Compound  Symmetry  Functional  Remark  Theoretical energy gap [eV]
NdAgCl₄  #125  hybrid DFT (HSE06)  4f levels left out  4.78